CoNiSi [Pnma, no. 62], (001) face, 7.0 Å film by LDA (remark: doubtful: it includes the strain energy of another functional's geometry) → specific surface energy 2.75 J/m²
La3Pt4Ge2Si2 [Immm] by r2SCAN → calculated band gap 0.00 eV
ordered In0.875Ga0.125As [I-4m2, no. 119], Al atom occupying an In lattice site (site 3 of 3), 1 in 14 by PBEsol → lattice parameter along the a axis 8.514 Å, lattice constant c 11.99 Å, average distance from the dopant site to its 4 nearest neighbors 2.474 Å, change in average atomic volume -1.365 %
Hf3VZn8 [Cm], Ga substituting for Zn (site 2 of 4), 1 in 24 by r2SCAN → electronic density of states near the Fermi level (within about 0.4 eV) 0.467 states/eV per atom, spin polarization near the Fermi level -8.91 %, net spin magnetisation per cell 4.115 μB, maximum site-projected spin moment 2.618 μB
Ti2MnIr2NiAl2 [P-4m2, no. 115], neutral Mn antisite on the Ir site (site 2 of 2), 32-atom cell, from the pure elements by PET-OMat-S (machine-learned potential) → E_f 1.73 eV
CdI2-type titanium ditelluride, Sb atom occupying a Ti lattice site, 1 in 9 by PET-MAD-S 1.6 (machine-learned potential) (remark: doubtful: it includes the strain energy of another functional's geometry) → energy of substitution 2.62 eV
anatase (titanium dioxide), K atom occupying a Ti lattice site, 1 in 10 by HSE06 (remark: doubtful) → calculated largest gap near E_F 1.634 eV; vs experiment: undoped TiO2 (anatase, I41/amd): band gap = 3.2 eV
Ir3In7 [Im-3m, no. 229], neutral In self-interstitial, 40-atom cell by r2SCAN+rVV10 (remark: doubtful) → net spin magnetisation per cell 0.500 μB, maximum site-projected spin moment 0.060 μB
CrVP2O8F2 [P-1, no. 2] by AK13 → maximum site-projected spin moment 2.710 μB
Ga3As2Sb [R3], neutral Sb interstitial, 24-atom cell by r2SCAN → maximum host-atom displacement 2.414 Å
Mo3VTe8 [Imm2, no. 44], neutral Mo antisite on the Te site (site 3 of 4), 24-atom cell by optB88-vdW → electronic density of states near the Fermi level (within about 0.4 eV) 0.522 states/eV per atom, spin polarization near the Fermi level -7.94 %, net spin magnetisation per cell 0.880 μB, maximum site-projected spin moment 0.601 μB
scandium monogermanide (ScGe) [Pnma, no. 62], neutral Ge self-interstitial, 32-atom cell, Sc-rich by LDA (remark: doubtful: it includes the strain energy of another functional's geometry) → E_f 4.16 eV